crystal; space group; theory; linear thermal expansion coefficient αc at 300 K calculated with a machine learning interatomic potential [ppm/K]
Cs2SrMnF6; Fm-3m; a learned potential, quasi-harmonic to first order, on a structure that the potential relaxed and DFT didn't; 15.0
CuMn₂InTe₄; I4̄2m; a learned potential, quasi-harmonic to first order, on a structure that the potential relaxed and DFT didn't; 2.0
Y₂CrSbO₇; Imma; a learned potential, quasi-harmonic to first order, on a structure that the potential relaxed and DFT didn't; 7.1
La₃Au₃As₄; I4̄3d; a learned potential, quasi-harmonic to first order, on a structure that the potential relaxed and DFT didn't; 12.2
Y₈CP₆; Fm3̄m; a learned potential, quasi-harmonic to first order, on a structure that the potential relaxed and DFT didn't; 7.7
Cs₂HgPdF₆; Fm3̄m; a learned potential, quasi-harmonic to first order, on a structure that the potential relaxed and DFT didn't; 12.1
Sc₆Fe₁₆Ga₇; Fm3̄m; a learned potential, quasi-harmonic to first order, on a structure that the potential relaxed and DFT didn't; 10.7
BeGa2O4; I-42d; a learned potential, quasi-harmonic to first order, on a structure that the potential relaxed and DFT didn't; 2.7